HISS predicts that the Sn–H complex (Sn(Si)–H(i)) in low quartz (SiO2) (total magnetic moment 1 μB for q = 0 and 0 μB for q = -1) (remark: it has rearranged away from the named sites; the carrier changes its orbital on the way; such barriers missed their lab check, and real ones can be far lower) has a Marcus-theory energy barrier to electron capture, initial charge 0 of 0.62 eV and a Marcus-theory energy barrier to hole capture, initial charge -1 of 1.65 eV.
HSE06 predicts that a Zr vacancy defect in zircon-type ZrSiO4 (total magnetic moment 0 μB for q = -2 and 1 μB for q = -3) (remark: a lower electronic state was found; one charge is never the lowest (negative U); the carrier changes its orbital on the way; one vibration describes it poorly; such barriers missed their lab check, and real ones can be far lower) has a Marcus-theory energy barrier to electron capture, initial charge -2 of 0.02 eV, an E_b,p (classical, CC diagram, q = -3 before capture) of 0.10 eV and a Marcus-theory energy barrier to hole capture, initial charge -3 of 0.12 eV.
HSE06 gives a Fe substitutional on Zr in baddeleyite (ZrO2) (total magnetic moment 6 μB for q = +2 and 5 μB for q = +1) (remark: the host also self-traps holes; from an extrapolated curve; such barriers missed their lab check, and real ones can be far lower) a Marcus-theory energy barrier to hole capture, initial charge +1 of 0.11 eV.
r2SCAN gives a B substitutional on C in 3C-SiC (total magnetic moment 1 μB for q = 0 and 0 μB for q = -1) (remark: from an extrapolated curve; such barriers missed their lab check, and real ones can be far lower) a Marcus-theory energy barrier to electron capture, initial charge 0 of 0.92 eV, an E_b,p (classical, CC diagram, q = -1 before capture) of 0.03 eV and a Marcus-theory energy barrier to hole capture, initial charge -1 of 0.01 eV.
HISS gives the Zr–vacancy complex (Zr(Ga)–Vac(O)) in monoclinic Ga2O3 (on an Ga site with 6 O neighbours (mean 2.00 Å) and an O site with 4 Ga neighbours (mean 2.01 Å), total moment 1 μB at q = +2 and 0 μB at q = +1, metastable geometry at q = +2 and +1) (remark: one charge is never the lowest (negative U); the pair isn't bound at some charges; such barriers missed their lab check, and real ones can be far lower) a Marcus-theory energy barrier to electron capture, initial charge +2 of 0.19 eV.
r2SCAN predicts that a vanadium substitutional on Mg in rock-salt MgO (total magnetic moment 2 μB for q = +1 and 3 μB for q = 0) (remark: the carrier changes its orbital on the way; such barriers missed their lab check, and real ones can be far lower) has a Marcus-theory energy barrier to electron capture, initial charge +1 of 0.41 eV and a Marcus-theory energy barrier to hole capture, initial charge 0 of 0.62 eV.
DD-r²SCAN predicts that the Si–vacancy pair (Si(C)–Vac(C)) in cubic C (space group Fd-3m) (total magnetic moment 1 μB for q = +1 and 2 μB for q = 0) (remark: the carrier changes its orbital on the way; such barriers missed their lab check, and real ones can be far lower) has a Marcus-theory energy barrier to hole capture, initial charge 0 of 0.01 eV.
HSE06 gives a Pd substitutional on Sn in rutile SnO2 (space group P4_2/mnm) (total magnetic moment 0 μB for q = 0 and 1 μB for q = -1) (remark: from an extrapolated curve; such barriers missed their lab check, and real ones can be far lower) a Marcus-theory energy barrier to electron capture, initial charge 0 of 0.24 eV and a Marcus-theory energy barrier to hole capture, initial charge -1 of 0.69 eV.
r2SCAN predicts that Mg on Zn's site next to a vacancy of In in InGaZnO4 (space group P2/m) (with its cations ordered, on the In site with 6 O neighbours at a mean 2.19 Å, net spin 1 μB at charge -2 and 0 μB at charge -3) (remark: the same atoms are lower as another defect; the pair isn't bound at some charges; from an extrapolated curve; such barriers missed their lab check, and real ones can be far lower) has a Marcus-theory energy barrier to electron capture, initial charge -2 of 0.35 eV, an E_b,p (classical, CC diagram, q = -3 before capture) of 0.07 eV and a Marcus-theory energy barrier to hole capture, initial charge -3 of 0.04 eV.
DD-r²SCAN predicts that the F–S complex (F(N)–S(N)) in wurtzite GaN (total magnetic moment 1 μB for q = +2 and 0 μB for q = +1) (remark: one charge is never the lowest (negative U); the pair isn't bound at some charges; such barriers missed their lab check, and real ones can be far lower) has a Marcus-theory energy barrier to electron capture, initial charge +2 of 0.14 eV, an E_b,p (classical, CC diagram, q = +1 before capture) of 0.20 eV and a Marcus-theory energy barrier to hole capture, initial charge +1 of 0.12 eV.
DD-r²SCAN gives the Sn–Te complex (Sn(Si)–Te(Si)) in diamond cubic Si (total magnetic moment 0 μB for q = +2 and 1 μB for q = +1) (remark: other motions may carry the capture; such barriers missed their lab check, and real ones can be far lower) a Marcus-theory energy barrier to electron capture, initial charge +2 of 1.06 eV.
HISS gives an O interstitial in hafnium zirconium oxide HfZrO4 (space group Pc) (total magnetic moment 0 μB for q = +2 and 1 μB for q = +1, metastable configuration at q = +1) (remark: a lower electronic state was found; one charge is never the lowest (negative U); the carrier changes its orbital on the way; such barriers missed their lab check, and real ones can be far lower) a Marcus-theory energy barrier to electron capture, initial charge +2 of 0.04 eV.